Formula & Space group & Case & Functional & Remark & Result \\
\hline
gas-phase electron-impact dissociative ionization e + ZrCl$_{4}$(NH$_{3}$) → ZrCl$_{4}$⁺ + NH$_{3}$ + 2e & - & - & PBE0-D3(BJ)//ωB97X-D3(BJ) & not checked against measurements & thermochemical threshold at 0 K 12.04 eV \\
silicon (100) surface in the 2×1 reconstruction with one hydrogen atom bonded to each dimer atom & - & C atom (in CH3O2; bonded to 2 H and 2 O) of reacted HCOOH (turned into CH3O2 (with H from the slab, on Si)), adsorption density 0.85 nm⁻² & r2SCAN ΔSCF on r2SCAN+rVV10 geometries & other products may be lower & C 1s BE (vs. E$_{vac}$ of the adsorbate-free surface, one-point calibration to experiment) 292.60 eV \\
monoclinic (P21/c) HfO2 & - & clamped to the polar phase's (111) plane at -2% biaxial strain, in its own lowest orientation & HSE06 on r2SCAN+rVV10 geometries & not checked against measurements; the monoclinic phase is strongly distorted & ΔE relative to the polar Pca2_1 film -23.6 meV per formula unit \\
neutral Li atom interacting with a neutral Bi atom in vacuum & - & lowest-lying state found, central collision (b = 0), energy in the centre-of-mass frame & scalar-relativistic PBE0 & not checked against measurements; lacks spin-orbit coupling, which matters here & distance of closest approach at 1 eV 1.894 Å; distance of closest approach at 3 eV 1.708 Å; distance of closest approach at 10 eV 1.386 Å; distance of closest approach at 30 eV 1.090 Å; distance of closest approach at 100 eV 0.806 Å \\
dissociative electron capture by gaseous Al(SiH$_{3}$)Cl to give Al(SiH$_{3}$)⁻ and atomic chlorine & - & - & ωB97M-V//ωB97X-D3(BJ) & not checked against measurements & thermochemical threshold at 0 K 3.14 eV \\
gas-phase dissociative ionization e⁻ + GaCl2(dmp) → GaCl2 + dmp⁺ (rearranged) + 2 e⁻ & - & dmp: 3-dimethylaminopropyl & r2SCAN-D4//ωB97X-D3(BJ) & not checked against measurements & thermochemical threshold at 0 K 9.03 eV \\
the reaction SiCl2SiCl3* → SiCl3* + SiCl2* on Si-terminated ZrSi2(021) (axes c < a < b) & - & - & harmonic transition-state theory on RPBE//rev-vdW-DF2 & - & lg(k$_{fwd}$/s⁻¹) at 200 °C 4.1; lg(k$_{fwd}$/s⁻¹) at 300 °C 5.7; lg(k$_{fwd}$/s⁻¹) at 400 °C 6.7; 300 °C reverse rate constant per site at unit coverages, log10(k/s⁻¹) -2.3 \\
β-Si$_{3}$N$_{4}$ & - & Ta$_{i}$ defect, charge +3, spin 1, about S6 symmetry, nucleus: Si with 4 N at 1.73 to 1.75 Å, 5.77 Å from the atom with the most spin, mean of 6 alike & HSE06 & the isotropic part lacks core polarization & isotropic part of the ²⁹Si hyperfine tensor -0.37 MHz; anisotropic HF interaction constant b for ²⁹Si (defined by A∥ = a + 2b) -0.10 MHz \\
α-Ti & P63/mmc & Be on Ti's site & PBEsol & this method missed its lab check & lowest principal elastic dipole moment (positive sign: defect expands the lattice) -6.5 eV; middle principal value of the elastic dipole tensor P$_{ij}$ (positive = expands the crystal) -5.8 eV; largest eigenvalue of the defect force-dipole tensor (positive when the defect expands the lattice) -5.8 eV \\
amorphous In-Ga oxide (In:Ga = 1:5) & - & Ga atom (bonded to 5 O at 1.88 to 2.18 Å), defect-free, quenched sample 2 & LAK on r2SCAN geometries & such values missed their lab check; a learned potential made the glass & C_Q(⁷¹Ga) -8.2 MHz \\
gas-phase dissociation TiMeF⁻ → TiF⁻ + CH3 & - & - & ωB97M-V//ωB97X-D3(BJ) & not checked against measurements & dissociation energy at 0 K 2.52 eV \\
gas-phase addition of NH$_{3}$ to MoO$_{2}$Cl$_{2}$ to form Mo(NH$_{2}$O)(OH)Cl$_{2}$ & - & - & transition-state theory with Eckart tunneling on ωB97M-V//ωB97X-D3(BJ) & not checked against measurements; spin-contaminated; part of the path wasn't followed, so the barrier may be higher; needs a change of spin, so may be far slower; may be far slower at low pressure & decadic logarithm of the infinite-pressure rate coefficient in cm³ s⁻¹ molecule⁻¹ for the singlet route at 100 °C -54.8; decadic logarithm of the infinite-pressure rate coefficient in cm³ s⁻¹ molecule⁻¹ for the singlet route at 200 °C -46.1; decadic logarithm of the infinite-pressure rate coefficient in cm³ s⁻¹ molecule⁻¹ for the singlet route at 300 °C -40.4; decadic logarithm of the infinite-pressure rate coefficient in cm³ s⁻¹ molecule⁻¹ for the singlet route at 400 °C -36.4 \\
gas-phase dissociative ionization e⁻ + SiMe(OSiH3) → Si(OSiH3)⁺ + CH3 + 2 e⁻ & - & - & PBE0-D3(BJ)//ωB97X-D3(BJ) & not checked against measurements & thermochemical threshold at 0 K 9.44 eV \\
bare Pt(111) & - & MoCl5 adsorbed on a full inhibitor layer of acetylacetone (enol) (bound by Hacac → C5H7O2* + ½ H2; 2.4 per nm²), less one molecule per cell,, 1.67 nm² cell, gas at 10 Pa & transition-state theory on r2SCAN+rVV10 & not checked against measurements; with estimated vibrations & log10 of the equilibrium fractional coverage of the molecular (non-dissociated) precursor state at 400 °C, ignoring its reactions 0.0 \\
alpha-quartz SiO$_{2}$ & P3$_{2}$21, No. 154 & B$_{Si}$-P$_{Si}$ complex, charge +1, spin 1/2, about C1 symmetry, nucleus: Si with 4 O at 1.59 to 1.67 Å, 1.67 Å from the atom with the most spin & HSE06 & the isotropic part lacks core polarization & ²⁹Si HFC A$_{xx}$ (principal value of smallest magnitude) 17.0 MHz; ²⁹Si hyperfine parameter A$_{2}$ (principal values ordered by magnitude) 18.9 MHz; largest-magnitude principal value of the ²⁹Si hyperfine tensor 19.1 MHz \\
clean (0001) facet of Ru & - & reaction HfCp(NMe2)3 → C11H22HfN3* + H* (by C-H scission; HfCp(NMe2)3 = (cyclopentadienyl)tris(dimethylamido)hafnium) at a full inhibitor layer of methanethiol (bound by MeSH → CH3S* + ½ H2; 6.3 per nm²), in-plane cell area 1.57 nm², pressure of the gas 10 Pa & transition-state theory on optB88-vdW//r2SCAN+rVV10 & not checked against measurements; a product has no bond to the surface, and might desorb; an unconfirmed saddle; assumes that the H is carried off; the inhibitors move aside, over an unknown barrier; with estimated vibrations & log10(r$_{net}$ / s⁻¹) per site at 150 °C, competing reactions neglected -19.2; log10(r$_{net}$ / s⁻¹) per site at 250 °C, competing reactions neglected -16.9; log10(r$_{net}$ / s⁻¹) per site at 350 °C, competing reactions neglected -15.2 \\